Simulation summary

HfO2/SiO2 on strained Si0.75Ge0.25(001) lattice-matched in plane to Si, added Cl atom (bonded to 1 Si at 2.07 Å; 1.5 Å into the amorphous SiO2 from the Si0.75Ge0.25/SiO2 interface at the channel's upper face) at a Si dangling bond (backed by two Si and one Ge) with added Cl (charge 0; 0.5 Å into the amorphous SiO2 from the Si0.75Ge0.25/SiO2 interface at the channel's upper face) in a stack; DFT-HSE06 (remark: one small model of the interface; the alloy is an ordered stand-in); IAO atomic charge of chlorine in the electronic ground state -0.28 e